One impact of a neutral 50 eV Ar atom on pristine ($\bar{1}$11) facet of m-HfO$_2$ (angle of incidence 30° (normal = 0°), 0.55 Å from Hf 1.2 Å below the top and 1.68 Å from O 0.6 Å below the top, 0 K, depth below the topmost host atom, negative for positions above it) was studied in r2SCAN molecular dynamics (remark: one trajectory, not a mean), where its potential energy change at 0.8 fs equals -0.03 eV, its potential energy change at 5 fs equals -0.04 eV, its potential energy change at 9.2 fs equals 0.07 eV, its potential energy change at 13.4 fs equals 0.94 eV, its potential energy change at 17.7 fs equals 8.30 eV and its potential energy change at 22.9 fs equals 37.02 eV. Within r2SCAN molecular dynamics, one impact of a neutral 50 eV Ar atom on rearranged configuration of F- and NH-bearing amorphous Si$_3$N$_4$ (incident at 75° from the normal, on a line that passes 1.95 Å from F 0.4 Å below the top and 1.99 Å from H 0.7 Å above the top, slab at 0 K, depths below the host's highest atom, negative above it) (remark: one trajectory, not a mean; a learned potential made the glass) is found to have a potential energy change at 0.8 fs of -0.01 eV, a potential energy change at 5 fs of 0.03 eV, a potential energy change at 9.2 fs of 0.07 eV, a potential energy change at 13.4 fs of 0.08 eV, a potential energy change at 17.6 fs of 0.03 eV and a potential energy change at 21.8 fs of 0.00 eV.